crystal & case & theory & remark & ε(+2/+1) − E$_{VBM}$, 4H-SiC [eV] \\
\hline
Si vacancy with added 4 H near the interface of SiO2 on the polar faces of 4H-SiC & 0.7 Å into the 4H-SiC from interface 1, the Si face, (0001), of 4H-SiC against SiO2 & HISS & one site in one model; a metastable level in HSE06; a broken-symmetry spin state; its depth differs with its charge; the same calculation in HSE06 missed its lab check & 1.31 \\